transition-state theory on rev-vdW-DF2//r²SCAN+rVV10 run on β-Si3N4(0001) with 6.0 OH and 6.0 NH per nm², etch step (*N)2SiF2 + HF(g) + NH3(g) → (*N)SiF3 + *NH + NH3(g) (HF breaking the Si-N back bond, with NH3 as the proton's relay; once the site has reacted with 1 HF; the site also has a dative bond to *NH2), 1.50 nm² cell (remark: r2SCAN+rVV10 missed its lab check on barriers; a higher saddle may lie on the way; a lower adsorbed state, with the proton already passed, may exist; a lower path may exist; a proton is already shared or passed in the adsorbed state; the saddle covers only a later part of the step; the surface is metastable, as it has a lower form) finished: log10 of the forward rate constant (s⁻¹) at 25 °C, starting from the adsorbed reactant = -16.3, log10 of the forward rate constant (s⁻¹) at 250 °C, starting from the adsorbed reactant = -3.9, log10 of the forward rate constant (s⁻¹) at 600 °C, starting from the adsorbed reactant = 2.8
r2SCAN run on am-InGaZnO₄, In atom (bonded to 6 O at 2.12 to 2.21 Å), defect-free, quenched sample 8 (remark: such values missed their lab check, which had only other elements; a learned potential made the glass) finished: ¹¹⁵In NQCC (C_Q) = 126 MHz, asymmetry ηQ of the quadrupole coupling tensor = 0.82